Tl2Na2PBr in P4mm by DFT-LDA (remark: without LO-TO splitting) -> highest phonon wavenumber at q = 0 (without LO–TO splitting) 240 cm^-1
CoGaAl intermetallic in F4̄3m, No. 216 by DFT (PBEsol) (remark: without LO-TO splitting) -> highest phonon wavenumber at q = 0 (without LO–TO splitting) 299 cm^-1